Computed values

reaction Rh(hfac)(CO)2* → Rh(CO)2* + hfac* on Rh(211) precovered with 1.1 hfac per nm², 1.78 nm² cell, hfac: hexafluoroacetylacetonate | harmonic transition-state theory on RPBE//rev-vdW-DF2 (remark: DFT didn't follow the whole path; may be too fast, as any rise to the separated fragments isn't counted) | base-10 logarithm of the reaction probability per incident gas molecule at 300 °C, if not blocked by the layer: -14.7
N2H4* → NH2NH* + H* on EtCp-precovered Mo(110) (2.3 EtCp/nm²), slab area 1.75 × 10⁻¹⁴ cm² per cell | RPBE//rev-vdW-DF2 | forward activation barrier from the adsorbed reactant: 0.85 eV | reverse activation energy relative to the separately adsorbed products: 1.44 eV
cubic TaN (tantalum mononitride) [Fm-3m], freestanding 3.08-nm-thick (100)-oriented thin film, 14-layer slab at 300 K, current in the [011] direction | r²SCAN (remark: not checked against measurements; partly reconstructed from the ideal cut) | ballistic conductance per unit width: 58.9 G₀/nm | Sharvin conductance per unit cross section GSh/A: 1.48 ×10¹⁵ S/m² | conductance per unit cross section relative to bulk in the ballistic limit: 0.900 | relative conductivity σ/σ_bulk (constant-τ approximation, same τ for both): 0.760
Si substituting for Al at the Σ5 (310)[001] symmetric tilt grain boundary in θ-CuAl2, areal solute density 2.2 atoms/nm² | r²SCAN + Landauer transport (remark: this method missed its lab check on pure metals' clean boundaries; may include another fault beside the boundary; may not be converged) | excess specific resistance relative to the clean boundary: 0.063 fΩ m² | specific resistance (resistance × area): 0.565 fΩ m² | R̄: 34.4 % | G/A (Landauer): 0.6075 ×10¹⁵ S/m²
amorphous oxide of In and Zn in the atomic ratio 1:2, O atom (neighbours Zn at 1.99 Å (which has 3 O), Zn at 2.01 Å (4 O), In at 2.14 Å (5 O), In at 2.19 Å (6 O); 3.48 Å from the defect) at an O vacancy (charge +2; the missing O was bonded to 2 In and 1 Zn; nearest metals In at 2.1 Å, Zn at 2.2 Å, In at 2.3 Å, Zn at 2.6 Å and Zn at 3.2 Å) | r²SCAN (remark: not checked against measurements; a learned potential made the glass; without the cell's charged background, about 0.2 eV higher per unit of positive charge; with the core hole its sign may differ) | initial-state O 1s binding energy relative to the average for oxygen in the defect-free film: 0.40 eV | initial-state contribution to the O 1s binding energy shift, referenced to the same atom with no defect present: 0.46 eV
clean Al(111) surface, C atom (in C6H7; bonded to H and 2 C, and to Al of the surface; one of 4 alike) of reacted Pt(MeCp)Me3 (split into C3H9Pt (on Al) and C6H7 (on Al)), coverage 0.91 × 10¹⁴ cm⁻² | r²SCAN on r²SCAN+rVV10 geometries (remark: other products may be lower) | ground-state q_Bader(C): -0.23 e | Bader charge of C with the core hole (hole charge included): -1.33 e | Bader electrons gained by the adsorbate upon core-hole creation (overestimates the charge transfer): 0.57 | spread of initial-state C 1s binding-energy shifts over like sites (maximum minus minimum): 0.13 eV
amorphous oxide of In and Zn in the atomic ratio 5:1, O atom (bonded to 4 In at 2.03 to 2.28 Å), defect-free quenched configuration #5 | r²SCAN with semicore states (remark: such values missed their lab check; a learned potential made the glass) | oxygen-17 quadrupolar coupling C_Q: -3.40 MHz
silyl-transfer reaction HfI4 + Si2Cl6 → Hf(SiCl3)I3 + SiCl3I in the gas phase | ωB97M-V//ωB97X-D3(BJ) (remark: not checked against measurements; an atom bridges the metal and another atom in the product) | reaction enthalpy ΔHr (298 K): 100.1 kJ/mol | Gibbs free energy of reaction at 100 °C and 1 bar: 89.6 kJ/mol | Gibbs free energy of reaction at 200 °C and 1 bar: 86.4 kJ/mol | Gibbs free energy of reaction at 300 °C and 1 bar: 83.1 kJ/mol | Gibbs free energy of reaction at 400 °C and 1 bar: 79.7 kJ/mol
solid Ru(C10H18N2P)(C5Me5) (C10H18N2P has SMILES CC(C)(C)c1n[n-]c(C(C)(C)C)p1), C2/c molecular crystal with 4 formula units in the primitive unit cell | r²SCAN+rVV10//rev-vdW-DF2 (remark: the same calculation in rev-vdW-DF2 missed its lab check on differences between like compounds) | E_sub (no ZPE or thermal corrections): 129.5 kJ/mol | ΔH_subl at 298 K (est., static energy less 2RT): 124.5 kJ/mol
amorphous In-Ga oxide (In:Ga = 1:5), O atom (bonded to 1 In and 2 Ga; 3.69 Å from the defect) at interstitial H (charge -1; as a hydroxyl; nearest metals Ga at 2.3 Å, Ga at 2.8 Å, Ga at 2.8 Å, Ga at 2.8 Å and Ga at 3.2 Å) | HSE06 on r²SCAN geometries (remark: such values missed their lab check; a learned potential made the glass; the structure isn't a minimum in HSE06; metals trap two of the electrons, and in HSE06 such forms are almost never as stable as charge +1) | oxygen-17 quadrupolar coupling C_Q: 4.96 MHz
In-Ga-Zn oxide (amorphous, 2:3:1 metal atomic ratio), O atom (of a hydroxyl; neighbours Ga at 1.85 Å (which has 4 O), In at 2.21 Å (6 O); H at 1.000 Å; 1.0 Å from the defect) at interstitial H (charge +1; as a hydroxyl; nearest metals Ga at 2.4 Å, In at 2.6 Å, In at 2.9 Å, Zn at 3.0 Å and Ga at 3.1 Å), spectral broadening 1 eV, measured ZnO peak used as the energy calibration standard | r²SCAN with a full core hole (remark: not checked against measurements; a learned potential made the glass; includes a lasting rearrangement of the glass) | maximum cross-section σ_max of the 1st of 3 O K-edge absorption peaks: 0.82 Mb | O K-edge absorption cross section at the 2nd of 3 peaks: 1.29 Mb | O K-edge absorption cross section at the 3rd of 3 peaks: 0.55 Mb
product complex for the gas-phase silylation reaction Co(CH2CHCH2)(CO)3 + Si2Cl6 → Co(SiCl3)(CO)3 + SiCl3CH2CHCH2, singlet spin state | ωB97X-D3(BJ) | Si–C separation for the bond created by the reaction: 1.86 Å | Si-C Mayer bond order (bond formed by the reaction): 1.09
Ru(0001)-(2×2) with 0.25 ML of O in hcp sites, N atom (bonded to 2 C and Mo, and to Ru of the surface; one of 2 alike) of intact adsorbed Mo(NtBu)2(NMe2)2, coverage 0.57 × 10¹⁴ cm⁻² | PBEsol ΔSCF on r²SCAN+rVV10 geometries (remark: its lab check passed, but had no case like this) | BE(N 1s) relative to the Fermi edge with single-line experimental calibration: 398.22 eV
amorphous TiSi2O6, one CH4 molecule, at one cell's bottleneck, in a ring of 1 Ti, 5 Si and 6 O atoms, centred 1.81 Å from the nearest atom of the undisturbed glass, closest contact H to O 2.07 Å, at the transition state | r²SCAN+rVV10 (remark: a learned potential made the glass) | ω_harm of the guest (13th highest mode, fixed host): 360 cm⁻¹ | ω_harm of the guest (14th highest mode, fixed host): 350 cm⁻¹
H_i beneath the ferromagnetic Ni(111) surface, 14.7 H/nm² adlayer (7 per cell), weakest-bound atom placed in its most stable position 2.15 to 4.3 Å beneath the surface, all others adsorbed | rev-vdW-DF2 | largest atomic displacement in the host lattice caused by all the cell's hydrogen atoms together: 0.14 Å | energy cost of the host-lattice distortion caused by all H atoms in the cell together: 0.15 eV
substitutional Nb_Hf defect at the (100) 180° domain wall of Pca2_1 HfO2, tetragonal sense reversed at the wall, polar layers in step, q = +1, defect at (0, 0, 0) of the non-polar parent cell, 51 Å²/defect of wall, moving wall with O passing the cation plane | HSE06 on r²SCAN+rVV10 geometries (remark: not checked against measurements; uncorrected for its images' field, which can attract the wall) | barrier to the wall stepping through the defect in the more favourable direction: 0.151 eV | activation energy for the domain wall to step through the defect (harder direction): 0.212 eV | overall barrier to wall passage through the defect, lower-barrier direction: 0.196 eV | highest overall energy barrier for domain-wall motion past the defect in the harder direction: 0.212 eV